First-principles data

At the ωB97M-V//ωB97X-D3(BJ) level, gaseous SiMeBr2 (name: dibromo(methyl)silicon) shows a Si 3p contribution to the orbital occupied by the extra electron at the optimized anion geometry of 38 %, a Si 3s contribution to the orbital occupied by the extra electron at the optimized anion geometry of 25 %, a Br 4p contribution to the orbital occupied by the extra electron at the optimized anion geometry of 23 %, a C 2p contribution to the orbital occupied by the extra electron at the optimized anion geometry of 6 % and a r_rms of the extra electron's orbital in the relaxed anion of 2.0 Å. At the ωB97M-V//ωB97X-D3(BJ) level, gaseous SiH(OH) (name: hydrido(hydroxo)silicon) shows a Si 3p contribution to the orbital occupied by the extra electron at the optimized anion geometry of 88 %, an O 2p contribution to the orbital occupied by the extra electron at the optimized anion geometry of 8 %, a proportion of the added electron's orbital lying outside the occupied shells of the free atoms at the optimized anion geometry of 5 % and a r_rms of the extra electron's orbital in the relaxed anion of 2.3 Å. At the ωB97M-V//ωB97X-D3(BJ) level, gaseous SiHClBrI (name: bromochloroiodosilane) shows a Si 3p contribution to the orbital occupied by the extra electron at the optimized anion geometry of 26 %, an I 5p contribution to the orbital occupied by the extra electron at the optimized anion geometry of 24 %, a Si 3s contribution to the orbital occupied by the extra electron at the optimized anion geometry of 23 %, a Br 4p contribution to the orbital occupied by the extra electron at the optimized anion geometry of 16 %, a Cl 3p contribution to the orbital occupied by the extra electron at the optimized anion geometry of 5 % and a r_rms of the extra electron's orbital in the relaxed anion of 2.4 Å. At the ωB97M-V//ωB97X-D3(BJ) level, gaseous SiEt(OMe) (name: ethyl(methoxo)silicon) shows a Si 3p contribution to the orbital occupied by the extra electron at the optimized anion geometry of 84 %, an O 2p contribution to the orbital occupied by the extra electron at the optimized anion geometry of 6 %, a proportion of the added electron's orbital lying outside the occupied shells of the free atoms at the optimized anion geometry of 5 % and a r_rms of the extra electron's orbital in the relaxed anion of 2.4 Å.